DFT results

Compound  Symmetry  System  Method  Remark  Result
TiTaSi3C5  P3m1  -  r2SCAN meta-GGA  without LO-TO splitting  highest optical phonon frequency at Γ 808 cm-1
rhombohedral KSr2O6I  R-3, rhombohedral  (11-20)-plane biaxial strain: +1.5%, cell clamped out of plane  DFT (PBEsol)  without LO-TO splitting  highest optical phonon frequency at Γ 681 cm-1
TaSi2C3  P3m1  -  rev-vdW-DF2+SOC  -  mean density of states in a window of roughly ±0.2 eV centred on EF 0.401 states/eV per atom
tetragonal YGe2TaO8  I-4m2, tetragonal  -  MACE-MPA-0 (machine-learned potential)  without LO-TO splitting  highest optical phonon frequency at Γ 847 cm-1